PBEsol+DMFT gives monoclinic V2TiHfSe8 in C2/m, monoclinic a largest screened d-shell local moment in the paramagnetic phase of 1.007 μB, a max. instantaneous d moment of 2.008 μB and a quasiparticle mass enhancement of 1.859.
PBEsol predicts that a neutral Cu self-interstitial (Cu_i) in tetragonal CuAgK2F6 in I4/mmm, tetragonal (vs. pure elements, 30 atoms/cell) has a ΔEf of 1.25 eV.
BEEF-vdW gives rhombohedral Mo3Ti2 in R-3m, rhombohedral a density of states within about 0.2 eV of the Fermi energy of 0.991 states/eV per atom.
r²SCAN predicts that orthorhombic AlIn4Mg3Ba2 in C222, orthorhombic has an a of 6.791 Å, a cell length b of 6.828 Å and a lattice constant c of 12.40 Å.